Computed values

At the r²SCAN level, Ga₂Pd₂PtLa in No. 65 (-2.4% isotropic strain within the (010) plane) shows a calculated band gap of 0.00 eV.
According to HSE12s, Ga₄Pd₂Sc in No. 166 (under uniaxial strain of -2% in the [11-20] direction) has a calculated band gap of 0.00 eV.
According to rev-vdW-DF2, Bi₂Sb₂S₃ in No. 166 has a calculated band gap of 0.00 eV.
According to GGA-PBEsol, GaIn₂As₃ in No. 12 ((001) biaxial strain, ε_∥ = +2%, ε_⊥ = 0) has a calculated band gap of 0.00 eV.